Computed values

r²SCAN run on triclinic CrSr2N3 in P-1, hole self-trapping finished: polaron self-trapping energy = 0.28 eV, energy level above the valence band maximum = 0.67 eV, lattice distortion energy = 0.39 eV